Formula	Space group	System	Method	Remark	Result
ordered PdGe0.5Si0.5 (010) surface	Pmc21	6.3 Å film	PBE	doubtful	DOS near E_F (about ±0.2 eV) 0.430 states/eV per atom
hcp Re (11-20) surface	-	12.4 Å film	PBE	-	DOS near E_F (about ±0.2 eV) 0.843 states/eV per atom
BiPd	P63/mmc	(11-20) surface, 4.3 Å film	WC	-	DOS near E_F (about ±0.2 eV) 0.631 states/eV per atom
NbGe2 (001) surface	I4/mmm	12.7 Å film	r2SCAN	-	DOS near E_F (about ±0.2 eV) 0.320 states/eV per atom
RuIrZnSn	P4mm	-	PBEsol	-	DOS near E_F (about ±0.2 eV) 0.376 states/eV per atom; mean carrier speed at the Fermi energy 5.724 10⁵ m/s; isotropic shear modulus μ (Hill approximation) 87.41 GPa; Hill-averaged Young's modulus 230.7 GPa; elastic stiffness coefficient c11 302.8 GPa; elastic stiffness coefficient c12 172.2 GPa
hcp Hf (10-10) surface	-	13.7 Å film	r2SCAN	-	DOS near E_F (about ±0.2 eV) 1.110 states/eV per atom
MoSi2-type Pd2Hf (110) surface	-	9.7 Å film	PBE	-	DOS near E_F (about ±0.2 eV) 0.551 states/eV per atom
LuNi2B2C	I4/mmm	(100) surface, 6.9 Å film	PBE	-	DOS near E_F (about ±0.2 eV) 0.499 states/eV per atom
PtIrSi2 (010) surface	Pmc21	18.1 Å film	PBEsol	-	DOS near E_F (about ±0.2 eV) 0.173 states/eV per atom
InAu (110) surface	P4/mmm	8.0 Å film	r2SCAN	-	DOS near E_F (about ±0.2 eV) 0.289 states/eV per atom
IrGe	-	thin film exposing the (001) face, about 9 Å thick	LDA	-	DOS near E_F (about ±0.2 eV) 0.435 states/eV per atom
CoYSrO4 (100) surface	I4mm	5.5 Å film	PBEsol	-	DOS near E_F (about ±0.2 eV) 0.536 states/eV per atom
ordered W0.5Mo0.5Ge0.5Si1.5 (010) surface	Amm2	4.6 Å film	PBEsol	doubtful	DOS near E_F (about ±0.2 eV) 0.732 states/eV per atom
Ge2C3	R3m	-	r2SCAN	-	DOS near E_F (about ±0.2 eV) 0.122 states/eV per atom
TiSi (010) surface	Cmmm	10.2 Å film	LDA	-	DOS near E_F (about ±0.2 eV) 0.725 states/eV per atom
Ag	Fm-3m	(111) surface, 12.0 Å film	PBE	-	DOS near E_F (about ±0.2 eV) 0.291 states/eV per atom
AgCu2	P-3m1	-	r2SCAN	-	DOS near E_F (about ±0.2 eV) 0.279 states/eV per atom; mean carrier speed at the Fermi energy 11.72 10⁵ m/s
ZnLi2 (11-20) surface	R3m	7.1 Å film	PBE	-	DOS near E_F (about ±0.2 eV) 0.392 states/eV per atom
YSn3	Pm-3m	-	RPBE	doubtful	DOS near E_F (about ±0.2 eV) 0.464 states/eV per atom
Nb3ZrC4 (11-20) surface	R-3m	4.8 Å film	PBEsol	-	DOS near E_F (about ±0.2 eV) 0.596 states/eV per atom
NbTi2N3 (010) surface	Immm	8.6 Å film	PBE	-	DOS near E_F (about ±0.2 eV) 0.549 states/eV per atom
Al2Cd (100) surface	Immm	7.2 Å film	PBEsol	doubtful	DOS near E_F (about ±0.2 eV) 0.412 states/eV per atom
rocksalt LuS (001) surface	-	15.9 Å film	PBEsol	-	DOS near E_F (about ±0.2 eV) 0.343 states/eV per atom
FeSe	-	thin film exposing the (10-10) face, about 10 Å thick	LDA	-	DOS near E_F (about ±0.2 eV) 1.211 states/eV per atom; spin polarisation near the Fermi level -41.32 %; maximum local spin moment 2.260 μ_B